First-principles data

formula & symmetry & system & method & cell volume per atom [Å^3/atom] \\
\hline
HfSiTa & Pnma & - & PBEsol & 17.2 \\
Co$_{2}$PtSi$_{6}$ & Immm & - & PBE & 13.9 \\
BiMn$_{2}$O$_{6}$Sc & R3 & - & PBE & 11.9 \\
N$_{4}$Nb$_{2}$TaZr & P3m1 & (0001) biaxial strain, ε = -2.4% & SevenNet-l3i5 (machine-learned potential) & 10.8 \\